BaSr5Au3 in P2/m / r2SCAN / nearest neighbours (Sr–Au) 3.12 Å / nearest neighbours (Ba–Au) 3.25 Å
MgNaSbTe3 in P21/m / r2SCAN+rVV10 / nearest neighbours (Mg–Te) 2.78 Å / nearest neighbours (Sb–Te) 2.84 Å / nearest neighbours (Na–Te) 3.27 Å
GaAuAg2 in Pnma / r2SCAN / nearest neighbours (Au–Ga) 2.56 Å / nearest neighbours (Ag–Ga) 2.77 Å
K3Ac2NpTe6 in C2/m / r2SCAN+rVV10 / nearest neighbours (Np–Te) 3.20 Å / nearest neighbours (Ac–Te) 3.31 Å / nearest neighbours (K–Te) 3.50 Å
Sr3Mn2O8 in R-3m / r2SCAN+U / nearest neighbours (Mn–O) 1.67 Å / nearest neighbours (Sr–O) 2.42 Å
OsCu2RbCl8 in P-1 / r2SCAN+U+rVV10 / nearest neighbours (Cu–Cl) 2.25 Å / nearest neighbours (Os–Cl) 2.29 Å / nearest neighbours (Rb–Cl) 3.30 Å
Au4Mg7Ba3 in C2/m / r2SCAN / nearest neighbours (Mg–Au) 2.79 Å / nearest neighbours (Ba–Au) 3.36 Å
ScAg2Bi in P4/mmm / r2SCAN / nearest neighbours (Ag–Ag) 2.96 Å / nearest neighbours (Sc–Bi) 2.96 Å
CdRa2As2 in Cmc21 / r2SCAN+rVV10 / nearest neighbours (Cd–As) 2.77 Å / nearest neighbours (Ra–As) 3.27 Å
CrB3 in R-3m / r2SCAN / nearest neighbours (B–B) 1.70 Å / nearest neighbours (Cr–B) 2.23 Å
Y5Se2S5 in C2/m / r2SCAN / nearest neighbours (Y–S) 2.68 Å / nearest neighbours (Y–Se) 2.77 Å
Bi2CmO4At in P4/mmm / r2SCAN / nearest neighbours (Bi–O) 2.26 Å / nearest neighbours (Cm–O) 2.46 Å / nearest neighbours (Bi–At) 3.73 Å
Sn4Zn3CaSr2 in P-4m2 / r2SCAN / nearest neighbours (Zn–Sn) 2.62 Å / nearest neighbours (Ca–Sn) 2.99 Å / nearest neighbours (Sr–Zn) 3.56 Å
RhBaRbH6 in F-43m / r2SCAN / nearest neighbours (Rh–H) 1.67 Å / nearest neighbours (Ba–H) 2.91 Å / nearest neighbours (Rb–H) 2.91 Å
Hf4Cu3SrO12 in Im-3 / r2SCAN / nearest neighbours (Cu–O) 1.99 Å / nearest neighbours (Hf–O) 2.09 Å / nearest neighbours (Sr–O) 2.74 Å
RbCuF5 in P4/mmm / r2SCAN / nearest neighbours (Cu–F) 1.76 Å / nearest neighbours (Rb–F) 2.85 Å